First-principles data

- dried amorphous SiO2, with strained, exposed Si and 1.4 free OH per nm², gain peak (mostly the umbrella of CH3 bonded to Si) in the infrared difference spectrum (after less before, reacting groups only, field normal to the surface, 20 cm-1 line width) of the step O-H* + SiMe3(NMe2) → O-SiMe3* + HNMe2, 1.5 nm² cell: r²SCAN+rVV10 (remark: not checked against measurements; one small patch, and a learned potential made the glass; the product may have lower forms) infrared intensity per cell of a single line as high as the gain peak 24 km/mol
- (10-10) surface of AlN with one NH2 group bonded to each outermost aluminum and one hydrogen atom to each outermost nitrogen, gain peak (mostly the antisymmetric N-H stretch of weakly hydrogen-bonded NH2 bonded to Al) in the infrared difference spectrum (after less before, reacting groups only, field normal to the surface, 20 cm-1 line width) of the step N-H* + MoO2Cl2 → N-MoO2Cl* + HCl, 0.9 nm² cell: r²SCAN+rVV10 (remark: not checked against measurements; the product may have lower forms) infrared intensity per cell of a single line as high as the gain peak 4.5 km/mol
- hydroxylated (0001) surface of α-Al2O3 at a bridging OH coverage of 15.3 nm⁻², gain peak (mostly the O-H stretch of hydrogen-bonded OH bonded to two Al) in the infrared difference spectrum (after less before, reacting groups only, field normal to the surface, 20 cm-1 line width) of the step O-HfCl3* + H2O → O-HfCl2(OH)* + HCl (earlier: HfCl4 binds at O-H and loses Cl as HCl), 1.4 nm² cell: r²SCAN+rVV10 (remark: not checked against measurements; the product may have lower forms) infrared intensity per cell of a single line as high as the gain peak 85 km/mol
- otherwise hydrogen-saturated 2×1 silicon (001) surface, gain peak (mostly the symmetric Ge-H stretch of GeH3 bonded to Ge) in the infrared difference spectrum (after less before, reacting groups only, field normal to the surface, 20 cm-1 line width) of the step GeH4(g) → GeH3* + H* (at the two atoms of one dimer (bare Ge and bare Ge)), 2.4 nm² cell: r²SCAN+rVV10 (remark: not checked against measurements; this method's intensities are noisy on Si and Ge, and weak ones by twofold or more; the product may have lower forms) infrared intensity per cell of a single line as high as the gain peak 29 km/mol
- β-Si3N4(0001) with 6.0 NH2 and 6.0 NH per nm², gain peak (mostly the scissor of NH2 bonded to Si; the higher in wavenumber of 2 such) in the infrared difference spectrum (after less before, reacting groups only, field normal to the surface, 20 cm-1 line width) of the step N-MoF5* + NH3 → N-MoF4(NH2)* + HF (earlier: MoF6 binds at N-H and loses F as HF; one surface proton had also moved), 1.5 nm² cell: r²SCAN+rVV10 (remark: not checked against measurements; the product may have lower forms) infrared intensity per cell of a single line as high as the gain peak 19 km/mol
- H-terminated Si0.5Ge0.5(100)-(2×1) (one H per dimer atom), gain peak (mostly the antisymmetric N-C stretch of CH3 bonded to N) in the infrared difference spectrum (after less before, reacting groups only, field normal to the surface, 20 cm-1 line width) of the step Si-H* + Hf(NMe2)4 → Si-Hf(NMe2)3* + HNMe2, 1.2 nm² cell: r²SCAN+rVV10 (remark: not checked against measurements; this method's intensities are noisy on Si and Ge, and weak ones by twofold or more; one random arrangement of the alloy; the product may have lower forms) infrared intensity per cell of a single line as high as the gain peak 16 km/mol
- germanium (100)-(2×1) surface with one OH group and one hydrogen atom per dimer and the groups lined up on one side of the row, gain peak (mostly the symmetric C-H stretch of CH3 bonded to N) in the infrared difference spectrum (after less before, reacting groups only, field normal to the surface, 20 cm-1 line width) of the step O-H* + Hf(NMe2)4 → O-Hf(NMe2)3* + HNMe2, 1.3 nm² cell: r²SCAN+rVV10 (remark: not checked against measurements; this method's intensities are noisy on Si and Ge, and weak ones by twofold or more; the product may have lower forms) infrared intensity per cell of a single line as high as the gain peak 130 km/mol
- hydroxylated monoclinic HfO2(-111), with 2.3 terminal OH and 2.3 bridging OH per nm², gain peak (mostly the O-H stretch of hydrogen-bonded OH bonded to two Hf; the higher in wavenumber of 2 such) in the infrared difference spectrum (after less before, reacting groups only, field normal to the surface, 20 cm-1 line width) of the step O-H* + Hf(OMe)4 → O-Hf(OMe)3* + MeOH, 1.3 nm² cell: r²SCAN+rVV10 (remark: not checked against measurements; the product may have lower forms) infrared intensity per cell of a single line as high as the gain peak 32 km/mol